First-principles data

When Ta₄HgSe₂ (I4/mmm, no. 139) is calculated with r²SCAN+rVV10, the compression modulus is 72 GPa. We ran DFT-r2SCAN on the (100) surface of HfSnO4 (Pmmm) and found that its surface energy per unit area is 1.37 J m-2. When PbSn₃(PO₄)₄ (P2₁, no. 4) is calculated with DFT-PBEsol, the volume per atom is 13.3 A^3/atom. When CaMgSe2 (Fd-3m) is calculated with r²SCAN+rVV10, the theoretical density is 4.02 g/cc, the energy above the convex hull of competing phases is 20 meV atom⁻¹ and the E_coh is 4.24 eV atom⁻¹. We ran DFT-r2SCAN on LuHf₂IrGeAs (Pmmn, no. 59) and found that its compression modulus is 127 GPa. When Zn3OF4 (P-4m2) is calculated with r²SCAN+rVV10, the E_form is -2.19 eV atom⁻¹. When RhSn10Ge4SbO32 (F222) is calculated with DFT-HSE06, the net magnetic moment μ is 0.00 μB per atom. When Sc3InS6 (R3) is calculated with DFT-r2SCAN, the shear modulus G is 35 GPa and the Young's modulus E is 92 GPa. We ran DFT-r2SCAN on diniobium pentoxide (P2₁/c, no. 14) and found that its compression modulus is 137 GPa. When NdP2 (P21/c) is calculated with DFT-r2SCAN, the theoretical density is 5.26 g/cc, the energy above the convex hull of competing phases is 19 meV atom⁻¹ and the electronic density of states at the Fermi level N(EF) is 0.04 per eV per atom. When BaLaScOsSiO₃ (P4/nmm, no. 129) is calculated with DFT-r2SCAN, the compression modulus is 127 GPa. When DyNi₂P₂ (I4/mmm, no. 139) is calculated with DFT-r2SCAN, the volume per atom is 13.8 A^3/atom.